DFT results

Ni4HfSrSi4 (C2/m, monoclinic), -3% (010) biaxial strain
functional: GGA-PBEsol
longest center-to-vertex distance in the Hf coordination polyhedron: 3.110 Å
relative change in the (010) interplanar spacing: 2.577 %

ordered In0.2Ga0.8N (R3m, rhombohedral)
functional: GFN1-xTB (tight binding)
polycrystalline shear modulus in the Voigt-Reuss-Hill approximation: 48.00 GPa
modulus of elasticity (Hill average): 123.1 GPa
elastic modulus C11: 163.3 GPa
elastic modulus C12: 60.55 GPa
elastic modulus C13: 54.81 GPa
elastic modulus C33: 183.0 GPa